VOClBr (Imm2), sheet, 1 layer | vdW-DF-C09 | formation energy -1.8 eV/atom
Hf3TiSe8 (C2/m, monoclinic) | r2SCAN+SOC (remark: doubtful: it includes the strain energy of another functional's geometry) | formation energy -1.5 eV/atom
PdPtSiGe (Pmc2_1, orthorhombic) | LAK (remark: doubtful: it includes the strain energy of another functional's geometry) | formation energy -0.4 eV/atom
IrPtCoAl3 (P4mm, tetragonal) | GGA-PBEsol | formation energy -0.8 eV/atom
MoWTe4 (C2/m), sheet, 1 layer | rev-vdW-DF2 | formation energy -0.1 eV/atom
Ti2Pd3Si2 (R3m, rhombohedral) | GGA-PBEsol | formation energy -0.6 eV/atom
CdMgSSe (R3m, rhombohedral) | r²SCAN (remark: doubtful: it includes the strain energy of another functional's geometry) | formation energy -1.2 eV/atom
defect chalcopyrite CdGa2Se4 | SevenNet-l3i5 (machine-learned potential) | formation energy -0.6 eV/atom
WMoSeSTe2, 2D slab | PET-OMat-S (machine-learned potential) | formation energy -0.4 eV/atom
MoSeTe (Pmma, orthorhombic), 2D slab, 1 ML | PBE+D3(BJ) | formation energy -0.3 eV/atom
spinel CdIn2O4 (Fd-3m) | GGA-PBEsol | formation energy -1.5 eV/atom
KNaTaNbO6 (Pmmm, orthorhombic) | GGA-PBE | formation energy -2.6 eV/atom
HfMo2Nb2C5 (Imm2, orthorhombic) | GGA-PBEsol (remark: doubtful: it includes the strain energy of another functional's geometry) | formation energy -0.4 eV/atom
PtNiGeSi (Pmn21) | GGA-PBE (remark: doubtful: it includes the strain energy of another functional's geometry) | formation energy -0.5 eV/atom
PbCdTe2O6 (Pm) | GGA-PBEsol | formation energy -1.1 eV/atom
K4Br3Cl (Im-3m, cubic) | PET-OMat-S (machine-learned potential) | formation energy -1.9 eV/atom